{"compound": "Mo6Cu7", "space_group": "R-3m", "method": "EAM (force field)", "lowest optical phonon at the zone centre (negative if imaginary) [cm⁻¹]": 73.16}
{"compound": "Co1 Fe1 Ni1 Pt1", "space_group": "Pmmm, No. 47", "system": "-2% biaxial strain in the (001) plane", "method": "DFT (PBE)", "density of states within about 0.2 eV of the Fermi level [states/eV per atom]": 0.681, "mean Fermi velocity [10⁵ m/s]": 3.825, "spin polarisation near the Fermi level [%]": -39.77, "largest spin moment on one atom [μB]": 2.871, "energy relative to the unstrained cell [meV/atom]": 10.76, "mean in-plane stress, positive in tension [GPa]": -6.903}